First-principles data

At the DFT-r2SCAN level, Be on Ga's site next to N on O's site in β-Ga2O3 [C2/m] (remark: Be_Ga–N_O(+1) is lower with its parts further apart) shows an ε(+1/-1) − E_v of 1.08 eV.
At the r2SCAN+rVV10 with HSE06 band edges level, an Al vacancy defect (Vac_Al) in AgAlSiSe4 [I-4, no. 82] (remark: further charges may be stable) shows an ε(+2/+1) − E_v of 0.30 eV, an E_c − ε(+2/+1) of 2.64 eV, an ε(+1/-1) − E_v of 0.43 eV, an E_c − ε(+1/-1) of 2.50 eV, an ε(-2/-3) − E_v of 1.75 eV and an E_c − ε(-2/-3) of 1.19 eV.
According to DFT-HSE06, a complex of Hf-site Zr and a Hf vacancy defect (Zr_Hf–Vac_Hf) in m-hafnium(IV) oxide (remark: the host may rearrange around Zr_Hf–v_Hf(0); the host may rearrange around Zr_Hf–v_Hf(-1)) has an ε(0/-1) − E_v of 1.93 eV and an E_c − ε(0/-1) of 3.76 eV.
According to r2SCAN with HSE06 band edges, As-site S (S_As) in IrAs3 (iridium triarsenide) [Im-3, no. 204] has an ε(0/-1) − E_v of 0.09 eV and an E_c − ε(0/-1) of 0.67 eV.
According to DFT-HSE06, O-site F (F_O) in monoclinic Ba2BiTaO6 (8j, frac. coords. 0.03 0.27 0.31) (remark: The perfect crystal gains by a distortion that a defect or a carrier set off in another calculation, so it is probably unstable at 0 K, and these numbers are for the undistorted form) has an ε(+1/-1) − E_v of 2.88 eV and an E_c − ε(+1/-1) of 0.65 eV.
According to r2SCAN+rVV10 with HSE06 band edges, Al on Sn's site in Ag2SnTeSe2 [Cmc21] has an ε(0/-1) − E_v of 0.07 eV and an E_c − ε(0/-1) of 0.68 eV.
According to r2SCAN with HSE06 band edges, Al on Ge's site in Ge(SeO3)2 [Pa-3] has an ε(0/-1) − E_v of 1.30 eV and an E_c − ε(0/-1) of 3.79 eV.
At the r2SCAN+rVV10 with HSE06 band edges level, a Te vacancy defect (Vac_Te) in Ag2HgGeTeS3 [Cm, no. 8] shows an ε(0/-2) − E_v of 0.70 eV and an E_c − ε(0/-2) of 0.10 eV.
At the DD-RSH-CAM level, F on O's site in MgO2 [Pa-3] shows an ε(0/-1) − E_v of 4.61 eV and an E_c − ε(0/-1) of 4.67 eV.
At the DFT-HSE06 level, Bi-site O (O_Bi) in ordered Ca3BiAs0.5P0.5 [P21/c, no. 14] shows an ε(+1/0) − E_v of 1.15 eV and an E_c − ε(+1/0) of 0.22 eV.
At the r2SCAN with HSE06 band edges level, an In vacancy defect (Vac_In) in Rh2O3(II)-type diindium trioxide (remark: further charges may be stable) shows an ε(-1/-3) − E_v of 2.01 eV and an E_c − ε(-1/-3) of 0.46 eV.
According to DFT-HSE06, interstitial P (P_i) in cadmium tin diphosphide chalcopyrite has an ε(+1/0) − E_v of 1.01 eV and an E_c − ε(+1/0) of 0.20 eV.
According to DD-RSH-CAM, a Si-on-B antisite defect (Si_B) in Ca2SiB2O7 [P-421m, no. 113] has an ε(+1/-1) − E_v of 7.10 eV, an E_c − ε(+1/-1) of 2.68 eV, an ε(-1/-3) − E_v of 8.07 eV and an E_c − ε(-1/-3) of 1.71 eV.
According to r2SCAN+rVV10 with HSE06 band edges, an In vacancy defect (Vac_In) in BiInS3 [Pnma, no. 62] (remark: further charges may be stable) has an ε(+3/+1) − E_v of 0.67 eV, an E_c − ε(+3/+1) of 1.51 eV, an ε(+1/-3) − E_v of 1.30 eV and an E_c − ε(+1/-3) of 0.88 eV.
According to r2SCAN+rVV10 with HSE06 band edges, S-site O (O_S) in niobium trisulphide-I (Wyck. 2i, x/a = 0.38, y/b = 0.38, z/c = 0.19) has an ε(+2/+1) − E_v of 0.34 eV, an E_c − ε(+2/+1) of 0.75 eV, an ε(+1/0) − E_v of 0.70 eV, an E_c − ε(+1/0) of 0.40 eV, an ε(0/-1) − E_v of 0.92 eV and an E_c − ε(0/-1) of 0.17 eV.
At the DFT-HSE06 level, Mg on B's site next to a vacancy of B in BN [F-43m] (remark: Mg_B–v_B(-4) may not be converged; Mg_B–v_B can rearrange into a lower defect) shows an ε(-3/-4) − E_v of 5.05 eV and an E_c − ε(-3/-4) of 0.74 eV.
At the DD-RSH-CAM level, As-site O (O_As) in BaCaMgAsP [Cmc21, no. 36] (remark: further charges may be stable) shows an ε(+1/0) − E_v of 1.45 eV and an E_c − ε(+1/0) of 0.02 eV.
According to r2SCAN with HSE06 band edges, an As vacancy defect (Vac_As) in ordered TiRhSb0.5As0.5 [Pm, no. 6] (Wyckoff 1b, (x, y, z) = (0.62, 0.5, 0.37)) (remark: further charges may be stable) has an ε(+1/0) − E_v of 0.58 eV, an E_c − ε(+1/0) of 0.92 eV, an ε(0/-1) − E_v of 0.71 eV, an E_c − ε(0/-1) of 0.79 eV, an ε(-1/-2) − E_v of 0.96 eV and an E_c − ε(-1/-2) of 0.54 eV.
According to r2SCAN with HSE06 band edges, O-site C (C_O) in ZrP2O7 (zirconium(IV) pyrophosphate) [Pnnm, no. 58] (on the 2c site with fractional coordinates (0, 0.5, 0)) (remark: further charges may be stable; The perfect crystal gains by a distortion that a defect or a carrier set off in another calculation, so it is probably unstable at 0 K, and these numbers are for the undistorted form) has an ε(+2/0) − E_v of 2.21 eV, an E_c − ε(+2/0) of 3.86 eV, an ε(0/-1) − E_v of 3.77 eV, an E_c − ε(0/-1) of 2.31 eV, an ε(-1/-2) − E_v of 5.00 eV and an E_c − ε(-1/-2) of 1.07 eV.
At the r2SCAN with HSE06 band edges level, Hf-site Al (Al_Hf) in c-trihafnium tetranitride (remark: further charges may be stable) shows an ε(+1/-1) − E_v of 0.01 eV and an E_c − ε(+1/-1) of 1.94 eV.
At the r2SCAN with HSE06 band edges level, N vacancy in Hf2N2S [P-3m1] (remark: further charges may be stable) shows an ε(+3/+2) − E_v of 0.35 eV, an E_c − ε(+3/+2) of 1.41 eV, an ε(+2/+1) − E_v of 0.56 eV, an E_c − ε(+2/+1) of 1.20 eV, an ε(+1/0) − E_v of 1.75 eV and an E_c − ε(+1/0) of 0.01 eV.
According to DFT-r2SCAN, Al-site Hf (Hf_Al) in sapphire (aluminum(III) oxide) (remark: some electrons of Hf_Al(-2) may be the host's own) has an ε(-1/-2) − E_v of 7.19 eV.
At the r2SCAN+rVV10 with HSE06 band edges level, a S vacancy defect (Vac_S) in Ga2TeS4 [I4/m, no. 87] shows an ε(+2/0) − E_v of 0.41 eV, an E_c − ε(+2/0) of 2.18 eV, an ε(0/-1) − E_v of 0.86 eV and an E_c − ε(0/-1) of 1.72 eV.
According to r2SCAN with HSE06 band edges, La-site Zr (Zr_La) in orthorhombic perovskite lanthanum scandium oxide has an ε(+1/0) − E_v of 5.00 eV, an E_c − ε(+1/0) of 0.85 eV, an ε(0/-1) − E_v of 5.40 eV and an E_c − ε(0/-1) of 0.45 eV.